DFT results

compound & system & functional & remark & result \\
\hline
α-cristobalite SiO2(101) with 4.9 single silanols per nm² & band of the Mo-Cl stretch of Cl bonded to Mo (one mode per cell) at the reacting site after the step O-MoCl4* + H2O + H2O → O-MoCl3(OH)* + HCl + H2O (earlier: MoCl5 binds at O-H and loses Cl as HCl), 1.6 nm² cell & rev-vdW-DF2 & the product may have lower forms & mean bond distance of the stretching bonds 2.265 Å \\
Si(100)-(2×1):H with one H bonded to each Si of every dimer & band of the symmetric C-H stretch of CH3 bonded to Si (3 modes per cell) at the reacting site after the step Si-H* + SiMe3Cl → Si-SiMe3* + HCl, 1.2 nm² surface cell & r2SCAN+rVV10 & the product may have lower forms & mean bond distance of the stretching bonds 1.094 Å; axial component of the bond's Cartesian interatomic force constant 30.0 eV/Å² \\
bare beta-Si$_{3}$N$_{4}$ (0001) & band of the C-H stretch of CH3 bonded to C (the 3rd highest in wavenumber of 3 such; one mode per cell) at the reacting site after the step Hf(NEtMe)4 → Hf(NEtMe)3* + NEtMe*, 1.5 nm² surface cell & rev-vdW-DF2 & the product may have lower forms & mean bond distance of the stretching bonds 1.116 Å \\